TiNbGaAl (space group Pmmm) by PET-OMat-S (machine-learned potential) => volume per atom 16.3 Å³/atom